DFT results

the aqueous cleavage of the Ge-Si bond of Ge(SiH3)3-SiH3 (a cluster model of SiGe) by water (helped by NH3), 3 further explicit waters, etchant at 1 mol/L, direct path with no adduct by r²SCAN-D4/SMD//B3LYP-D4 (remark: this method missed its lab check; the change with temperature is unreliable; ωB97M-V's barriers for Ge and SiGe are far above those from measured etch rates) → lg(k/s⁻¹) per bond from Eyring theory at 80 °C and c(etchant) = 1 mol/L -14.3